DFT results

adsorbed layer of NH on Si-terminated Mo5Si3(110), in-plane cell area 1.01 nm² by r2SCAN+rVV10//rev-vdW-DF2 (remark: not checked against measurements; the surface itself rearranges; at best metastable in rev-vdW-DF2) -> mean formation energy per adsorbate (19.9 per nm², against NH3(g) and H2(g)) 0.13 eV
gaseous GaCl2Br, name: bromodichlorogallium by B2GP-PLYP-D3(BJ)//ωB97X-D3(BJ) (remark: not checked against measurements) -> adiabatic ionization energy 10.83 eV, vertical electron affinity 0.55 eV, adiabatic electron affinity 1.92 eV, anion vertical detachment energy 3.15 eV